Nb₂MgO₆ (space group Cmmm, No. 65) by PBE → relative energy vs. P4̄21m ordering 33.34 meV/atom
GeSiO4 (space group Cmmm) by HSE06 (remark: doubtful: it includes the strain energy of another functional's geometry) → relative energy vs. P4̄21m ordering 4.608 meV/atom